First-principles data

With r²SCAN, we obtain for MnWPt$_{10}$ (space group C2/m) (remark: not the ground state) a mean distance from W to its 12 nearest neighbours of 2.748 Å and a mean distance from Mn to its 12 nearest neighbours of 2.765 Å.